{"formula": "NH₂/OH/NH-terminated amorphous Si₂N₂O (1.7, 3.4 and 3.4 groups/nm², respectively)", "case": "reaction Ru(PhEt)(Et-chd) → Ru(PhEt)* + Et-chd (Ru(PhEt)(Et-chd) = (1-ethyl-1,4-cyclohexadiene)(ethylbenzene)ruthenium), cell footprint 1.18 nm², gas pressure set to 10 Pa", "xc": "transition-state theory on optB88-vdW//r2SCAN+rVV10", "remark": "r2SCAN+rVV10 missed its lab check on sticking probabilities; a lower path may exist; an upper limit; from a constrained structure, not a true saddle; its edge-sharing tetrahedra may be unusually reactive; one patch of a glass that a learned potential made; the slab has a lower form; with estimated vibrations", "lg(r_net / s⁻¹) per site, competing pathways excluded, T = 150 °C": -18.9, "lg(r_net / s⁻¹) per site, competing pathways excluded, T = 250 °C": -15.7, "lg(r_net / s⁻¹) per site, competing pathways excluded, T = 350 °C": -13.5, "lg(r_net / s⁻¹) per site, competing pathways excluded, T = 450 °C": -11.9}
{"formula": "amorphous HfO₂ with 6.7 OH/nm²", "case": "Ge2H6 adsorbed, lateral cell area: 1.19 nm²", "xc": "r2SCAN+rVV10", "remark": "one patch of a glass that a learned potential made", "closest approach of the molecule's H to any surface Hf atom [Å]": 2.53, "net Bader charge of the adsorbed molecule [e]": 0.02}
{"formula": "clean (110) surface of tungsten", "case": "reaction [C5H14NSi]* + Y(MeCp)3 → MeCp* + [C5H14NSi]Y(MeCp)2* (Y(MeCp)3 = tris(methylcyclopentadienyl)yttrium) at a full inhibitor layer of (dimethylamino)trimethylsilane (bound by SiMe3(NMe2) → SiC5H14N* + ½ H2; 2.0 per nm²), cell footprint 1.48 nm², gas pressure set to 10 Pa", "xc": "transition-state theory on optB88-vdW//r2SCAN+rVV10", "remark": "not checked against measurements; from a constrained structure, not a true saddle; the product can fall back, so it assumes a further step that takes 1 s; with estimated vibrations", "lg(r_net / s⁻¹) per site, competing pathways excluded, T = 150 °C": -20.0, "lg(r_net / s⁻¹) per site, competing pathways excluded, T = 250 °C": -19.4, "lg(r_net / s⁻¹) per site, competing pathways excluded, T = 350 °C": -18.9}
{"formula": "(0001) facet of hexagonal La₂O₃ bearing 10.0 hydroxyl (OH) groups per square nanometer", "case": "reaction [C4H9S]* + MoCl5 → Cl* + [C4H9S]MoCl4 at a full inhibitor layer of butanethiol (bound by BuSH + OH* → C4H9S* + H2O; 5.8 per nm²), lateral cell area: 1.20 nm²", "xc": "rev-vdW-DF2//r2SCAN+rVV10", "remark": "not checked against measurements; a higher saddle may lie on the way; an unconfirmed saddle; the slab has a lower form; the surface has many forms, and lower ones may exist", "transition-state energy relative to the separated reactants [eV]": 2.92, "activation energy Ea referenced to the adsorbed state [eV]": 3.39}
{"formula": "bare cubic TaN(100), distorted", "case": "reaction SiMe2(NMe2)2 → C6H17N2Si* + H* (by C-H scission, with the H going to the surface's N; SiMe2(NMe2)2 = bis(dimethylamino)dimethylsilane), 1.54 nm² cell, gas at 10 Pa", "xc": "transition-state theory on r2SCAN+rVV10", "remark": "this method missed its lab check on sticking probabilities; a structure isn't fully relaxed; the ideal slab's distortion is peculiar to this cell; with estimated vibrations", "log10 of the prefactor of the reaction from the adsorbed state in s⁻¹ at 250 °C": 13.3, "base-10 logarithm of the unimolecular rate constant from the adsorbed state in s⁻¹ at 250 °C": 5.7}
{"formula": "clean (0001) surface of ruthenium", "case": "reaction HfCp(NMe2)3 → C11H22HfN3* + H* (by C-H scission; HfCp(NMe2)3 = (cyclopentadienyl)tris(dimethylamido)hafnium) at a full inhibitor layer of butyl(dimethylamino)dimethylsilane (bound by SiMe2(nBu)(NMe2) → SiC8H20N* + ½ H2; 1.9 per nm²), cell footprint 1.57 nm², gas pressure set to 10 Pa", "xc": "transition-state theory on r2SCAN+rVV10", "remark": "not checked against measurements; a product has no bond to the surface, and might desorb; assumes that the H is carried off; the inhibitors move aside, over an unknown barrier; with estimated vibrations", "lg(r_net / s⁻¹) per site, competing pathways excluded, T = 150 °C": -12.3, "lg(r_net / s⁻¹) per site, competing pathways excluded, T = 250 °C": -11.3, "lg(r_net / s⁻¹) per site, competing pathways excluded, T = 350 °C": -10.6}
{"formula": "TiN (100), bare", "case": "Mo(CO)6 adsorbed on a full inhibitor layer of aniline (bound by aniline → C6H6N* + ½ H2; 4.5 per nm²), less one molecule per cell,, lateral cell area: 1.78 nm²", "xc": "transition-state theory on r2SCAN+rVV10", "remark": "not checked against measurements; its electronic state is in doubt; with estimated vibrations", "Ea(molecular desorption, 250 °C) in the Arrhenius rate law [eV]": 0.52, "base-10 logarithm of the Arrhenius A factor for non-dissociative desorption in s⁻¹ at 250 °C": 16.4, "log10 k_des (k_des in s⁻¹) for desorption of the intact molecule at 150 °C": 10.1, "log10 k_des (k_des in s⁻¹) for desorption of the intact molecule at 250 °C": 11.4, "log10 k_des (k_des in s⁻¹) for desorption of the intact molecule at 350 °C": 12.2}
{"formula": "clean (111) surface of copper", "case": "reaction Ru(tmm)(CO)3 → Ru(tmm)(CO)2* + CO* (Ru(tmm)(CO)3 = tricarbonyl(trimethylenemethane)ruthenium) at a full inhibitor layer of (dimethylamino)dimethyl(octyl)silane (bound by SiMe2(nOct)(NMe2) → SiC12H28N* + ½ H2; 1.3 per nm²), lateral cell area: 1.48 nm²", "xc": "rev-vdW-DF2//r2SCAN+rVV10", "remark": "not checked against measurements; the inhibitors move aside, over an unknown barrier; the top may be a constrained point on the way into the layer", "transition-state energy relative to the separated reactants [eV]": 0.60, "TS energy on the inhibited surface relative to that on the uninhibited surface, each at its best site [eV]": 0.65}
{"formula": "disordered RuO2 layer on Ru(0001), with 3.8 OH per nm² (a model of ruthenium's native oxide)", "case": "reaction C6H6N* + H2 → aniline + H* at a full inhibitor layer of aniline (bound by aniline + OH* → C6H6N* + H2O; 3.8 per nm²), 1.57 nm² cell", "xc": "r2SCAN+rVV10", "remark": "this method missed its lab check on layers' densities and losses; one patch of a glass that a learned potential made", "energy change of reaction from isolated reactants to adsorbed products [eV]": -1.25}
{"formula": "amorphous SiO₂ with 4.1 OH/nm²", "case": "Mo(CO)6 adsorbed on a full inhibitor layer of octylphosphonic acid (bound by OctPO3H2 + OH* → PC8H18O3* + H2O; 4.1 per nm²), lateral cell area: 1.45 nm²", "xc": "transition-state theory on rev-vdW-DF2//r2SCAN+rVV10", "remark": "not checked against measurements; one patch of a glass that a learned potential made; the slab has a lower form; with estimated vibrations", "log10 k_des (k_des in s⁻¹) for desorption of the intact molecule at 150 °C": 12.8}
{"formula": "clean (110) surface of molybdenum", "case": "MoF6 adsorbed on a full inhibitor layer of butylphosphonic acid (bound by BuPO3H2 → PC4H10O3* + ½ H2; 5.9 per nm²), lateral cell area: 1.54 nm²", "xc": "transition-state theory on r2SCAN+rVV10", "remark": "not checked against measurements; each molecule is taken to wait as the bound ion; the adsorbed precursor is ionized, so this holds only at about one per cell; with estimated vibrations", "Ea(molecular desorption, 400 °C) in the Arrhenius rate law [eV]": 1.37, "base-10 logarithm of the Arrhenius A factor for non-dissociative desorption in s⁻¹ at 400 °C": 15.3, "log10 k_des (k_des in s⁻¹) for desorption of the intact molecule at 250 °C": 2.1, "log10 k_des (k_des in s⁻¹) for desorption of the intact molecule at 400 °C": 5.0, "log10 k_des (k_des in s⁻¹) for desorption of the intact molecule at 550 °C": 6.9}
{"formula": "Si(100)-(2×1), with one H on each dimer atom", "case": "reaction Hf(OiPr)4 → HfC12H28O4(H)* (in which the surface's Si-H bond parts, with what it took from the surface in brackets; Hf(OiPr)4 = tetraisopropoxohafnium), 2.36 nm² cell", "xc": "r2SCAN+rVV10", "remark": "this method missed its lab check on barriers", "activation energy Ea referenced to the adsorbed state [eV]": 0.90, "transition-state energy relative to the separated reactants [eV]": 0.15}
{"formula": "w-CoO(0001) with a bridging OH density of 5.7 × 10¹⁴ cm⁻² (Co native oxide model)", "case": "Hf(NO3)4 adsorbed, lateral cell area: 1.40 nm²", "xc": "transition-state theory on HSE06-D3(BJ)//r2SCAN+rVV10", "remark": "not checked against measurements; includes a rearrangement of the surface; the adsorbed molecule has a nearly broken bond", "Ea(molecular desorption, 250 °C) in the Arrhenius rate law [eV]": 2.68, "log10 k_des (k_des in s⁻¹) for desorption of the intact molecule at 150 °C": -13.6, "log10 k_des (k_des in s⁻¹) for desorption of the intact molecule at 250 °C": -7.5, "log10 k_des (k_des in s⁻¹) for desorption of the intact molecule at 350 °C": -3.4, "log10 k_des (k_des in s⁻¹) for desorption of the intact molecule at 450 °C": -0.4}
{"formula": "bare W-terminated (0001) WC", "case": "HfCl4 adsorbed on a full inhibitor layer of (dimethylamino)trimethylsilane (bound by SiMe3(NMe2) → SiC4H12N* + CH3*; 1.1 per nm²), lateral cell area: 0.88 nm²", "xc": "rev-vdW-DF2//r2SCAN+rVV10", "remark": "not checked against measurements", "adsorption energy of the intact molecule, negative when bound [eV]": -1.77}
{"formula": "a-Si₃N₄ slab terminated by NH₂ (4.3 nm⁻²) and NH (4.3 nm⁻²)", "case": "reaction C11H19O2* + H2O → Hthd + OH* at a full inhibitor layer of 2,2,6,6-tetramethyl-3,5-heptanedione (enol) (bound by Hthd + NH2* → C11H19O2* + NH3; 1.7 per nm²), lateral cell area: 1.16 nm²", "xc": "rev-vdW-DF2//r2SCAN+rVV10", "remark": "r2SCAN+rVV10 missed its lab check on layers' densities and losses; its edge-sharing tetrahedra may be unusually reactive; one patch of a glass that a learned potential made; the slab has a lower form", "transition-state energy relative to the separated reactants [eV]": 0.53, "ΔEr for non-interacting reactants going to non-interacting products [eV]": 0.02}
{"formula": "Ge(100)-2×1:H, with a single H on every dimer atom", "case": "reaction MoO2Cl2 → MoO2Cl2* (in which the surface's Ge-Ge bond parts), lateral cell area: 1.28 nm²", "xc": "HSE06-D3(BJ)//r2SCAN+rVV10", "remark": "not checked against measurements", "ΔE_rxn (separated reactants → adsorbed products, surface annealed) [eV]": -0.75}